First-principles data

praseodymium indate (PrInO3) (Pnma, orthorhombic); r2SCAN meta-GGA; bulk modulus: 162 GPa
Pd2AsTe (P-6m2, hexagonal); r2SCAN meta-GGA; bulk modulus: 117 GPa
Bi2TeS2 (R3m, rhombohedral); r²SCAN+rVV10; bulk modulus: 34 GPa
La2MgIrO6 (P21/c); r2SCAN meta-GGA; bulk modulus: 159 GPa
Sc5Se4S (R-3m, rhombohedral); r2SCAN meta-GGA; bulk modulus: 92 GPa
NaCl-type terbium monotelluride; DFT (PBEsol); bulk modulus: 71 GPa
KNd2S3 (P63/mmc); r2SCAN meta-GGA; bulk modulus: 53 GPa
KTiPSe5 (C2/m, monoclinic); r2SCAN meta-GGA; bulk modulus: 14 GPa
Tm6CoBi2 (P-62m, hexagonal); DFT (PBEsol); bulk modulus: 66 GPa
LiSrSb (Pnma, orthorhombic); r2SCAN meta-GGA; bulk modulus: 36 GPa
ThSbSe (P4/nmm, tetragonal); r²SCAN+rVV10; bulk modulus: 87 GPa
T2-MgAl2C2; r²SCAN+rVV10; bulk modulus: 145 GPa